{"compound": "densified a-SiO2", "system": "one He atom, at the bottleneck of one simulation cell, within a ring of 8 Si and 8 O, centered 1.93 Å from the nearest atom of the unperturbed glass, shortest contact He···O 2.23 Å", "method": "r2SCAN on r2SCAN+rVV10 geometries", "remark": "not checked against measurements; the glass is a bond-switching model", "activation energy for permeation, from the gas phase to the top of the easiest path through the glass [eV]": 0.52, "diffusion activation energy ED (maximum along the most favourable pathway through the glass, measured from the most stable site) [eV]": 0.50}